First-principles data

AM05 gives B4HfTi in P6/mmm, no. 191 an enthalpy of formation of -1.11 eV per atom. HSE06 predicts that MgScPtAu in F-43m (remark: doubtful: it includes the strain energy of another functional's geometry) has an enthalpy of formation of -0.97 eV per atom. PET-OMat-S (machine-learned potential) gives KLiPRb in P63mc, no. 186 an enthalpy of formation of -0.31 eV per atom. MACE-MPA-0+D3(BJ) (machine-learned potential) predicts that AlNbO4 in P2/c, no. 13 has an enthalpy of formation of -2.94 eV per atom.